Simulation summary

ZrCu2Sn intermetallic (P63/mmc, no. 194), (0001)-plane biaxial strain: -1.2% / SOGGA / DOS within ~0.2 eV of EF 0.237 states/eV per atom / total energy per atom referenced to zero strain 4.395 meV/atom / average in-plane normal stress (+ tensile, − compressive) -3.562 GPa
fcc elemental iron (Fm-3m, no. 225), uniaxially strained by -1.5% along [110], zero transverse strain / GGA-PBEsol / DOS within ~0.2 eV of EF 1.583 states/eV per atom / mean magnitude of the group velocity on the Fermi surface 3.827 10⁵ m/s / electron spin polarization in an energy window around EF -7.58 % / largest atomic spin magnetic moment 0.350 μ_B / total energy per atom referenced to zero strain 4.662 meV/atom / stress along the uniaxial loading direction (positive for tension) -9.770 GPa; vs measured: unstrained Fe (γ (fcc), Fm-3m): ordered moment 0.7 μB (for Fe, approximate, metastable γ-Fe at low temperature)